PBE0@PBE predicts that cristobalite-type boron phosphate (under 1.5 GPa) has a theoretical band gap of 10.31 eV.

DFT (PBE) predicts that BeMoO4 (space group I-4) has a theoretical band gap of 3.76 eV.